Computed values

Compound  Case  Functional  Remark  Result
α-cristobalite SiO2(101) surface with 4.9 single silanol groups per nm²  C atom (in C4H10AlO4; bonded to 3 H and Al) of the adsorbed product of the step O-AlMe(OiPr)* + O3 → O-AlMe(OCMe2-OOOH)* (earlier: AlMe2(OiPr) monomer binds at O-H and loses Me as CH4), surface coverage 0.61 nm⁻²  r²SCAN ΔSCF on r²SCAN+rVV10 geometries  its lab check passed, but had no case like this; the product may have lower forms  core-level C 1s binding energy (from the vacuum level of the adsorbate-free surface, calibrated to one measured line) 288.92 eV
Ru(0001)-p(2×2)-O (θ = 1/4, hcp sites)  C atom (bonded to H and 2 O) of intact adsorbed HCOOH, surface coverage 0.99 nm⁻²  PBEsol ΔSCF on r²SCAN+rVV10 geometries  -  core-level C 1s binding energy (from the Fermi level, calibrated to one measured line) 287.34 eV
hydroxylated monoclinic HfO2(-111), with 2.3 terminal OH and 2.3 bridging OH per nm²  C atom (bonded to 2 C and N) of intact adsorbed aniline, coverage 0.76 per nm²  r²SCAN ΔSCF on r²SCAN+rVV10 geometries  its lab check passed, but had no case like this  core-level C 1s binding energy (from the vacuum level of the adsorbate-free surface, calibrated to one measured line) 291.09 eV
bare alpha-Al2O3 (0001)  C atom (bonded to 3 H and C; one of 4 alike) of intact adsorbed Hf(NEtMe)4, surface coverage 0.73 nm⁻²  HSE06 ΔSCF on r²SCAN+rVV10 geometries  its lab check passed, but had no case like this  core-level C 1s binding energy (from the vacuum level of the adsorbate-free surface, calibrated to one measured line) 289.60 eV
bare Si(100), with buckled dimers (p(2×2))  C atom (bonded to 3 H and C) of intact adsorbed acetic acid, coverage 0.85 per nm²  HSE06 ΔSCF on r²SCAN+rVV10 geometries  -  core-level C 1s binding energy (from the vacuum level of the adsorbate-free surface, calibrated to one measured line) 289.40 eV
adsorbate-free Mo (110) facet  C atom (bonded to H, 2 C and Mo, and to 2 Mo of the surface) of intact adsorbed Mo(C6H6)2, surface coverage 0.89 nm⁻²  PBEsol ΔSCF on r²SCAN+rVV10 geometries  its lab check passed, but had no case like this; partly dissociated, with a bond stretched by over 18%; at best metastable, as a reacted form is lower  core-level C 1s binding energy (from the Fermi level, calibrated to one measured line) 285.06 eV
clean RuAl(110)  C atom (bonded to H and 2 C, and to 2 Ru and Al of the surface; one of 3 alike) of intact adsorbed NiCp2, surface coverage 1.00 nm⁻²  RPBE ΔSCF on r²SCAN+rVV10 geometries  its lab check passed, but had no case like this; partly dissociated, with a bond stretched by over 18%  core-level C 1s binding energy (from the Fermi level, calibrated to one measured line) 284.78 eV
bare β-Si3N4(0001)  C atom (bonded to 2 C and O, and to N of the surface) of intact adsorbed acetylacetone (enol), coverage 0.67 per nm²  r²SCAN ΔSCF on r²SCAN+rVV10 geometries  its lab check passed, but had no case like this; the surface is metastable, as it has a lower form; at best metastable, as a reacted form is lower  core-level C 1s binding energy (from the vacuum level of the adsorbate-free surface, calibrated to one measured line) 293.80 eV
clean NiSi(010) (Pnma setting, b the shortest axis)  C atom (bonded to O and W, and to Ni of the surface; one of 2 alike) of intact adsorbed W(CO)6, surface coverage 0.89 nm⁻²  PBEsol ΔSCF on r²SCAN+rVV10 geometries  its lab check passed, but had no case like this; the thin slab distorts; the surface is metastable, as it has a lower form; a bond of the surface opens  core-level C 1s binding energy (from the Fermi level, calibrated to one measured line) 285.88 eV
amorphous InGaZnO4 with 6.9 OH per nm²  C atom (bonded to 3 H and Zn; one of 2 alike) of intact adsorbed ZnMe2, coverage 0.86 per nm²  HSE06 ΔSCF on r²SCAN+rVV10 geometries  its lab check passed, but had no case like this; one small patch, and a learned potential made the glass; the surface is metastable, as it has a lower form  core-level C 1s binding energy (from the vacuum level of the adsorbate-free surface, calibrated to one measured line) 288.11 eV